1. diffusion of Be along the coincidence interface between Rh(111) and Ti-terminated TiN(111), near-coincidence 16:13 cell, rotated through 13.9°, TiN layer under -0.4% and -0.4% in-plane strain: r²SCAN (remark: this method missed its lab check; an idealized interface; metastable, as the host can rebuild around the defect) migration energy of the Be–vacancy pair on Rh sites along [$\bar{1}$01] 1.43 eV, migration energy of the Be–vacancy pair on Rh sites along [1$\bar{2}$1] 1.43 eV